1. Ir3Fe (space group Cmcm), +2% biaxial strain in the (001) plane, other dimensions held: r2SCAN meta-GGA calculated electronic band gap 0.00 eV
2. KZnCoH6 (space group P312): HSE06 hybrid DFT calculated electronic band gap 3.07 eV
3. Sr2UP2O10 (space group C2/m, no. 12): HISS calculated electronic band gap 5.58 eV
4. NiAl2S4 (space group C2/m, no. 12): PBEsol+SOC calculated electronic band gap 0.33 eV
5. BaPbAl4O8 (space group Pm, no. 6): r2SCAN meta-GGA calculated electronic band gap 4.66 eV
6. neptunium triiodide (space group P6_3/m, no. 176): HSE06+SOC (remark: not the ground state) calculated electronic band gap 2.27 eV
7. HfZr2TiN4 (space group Pmmm, no. 47): HSE06 hybrid DFT calculated electronic band gap 0.00 eV
8. FeCo4Ni8 (space group C2/m, no. 12): HSE06 hybrid DFT calculated electronic band gap 0.00 eV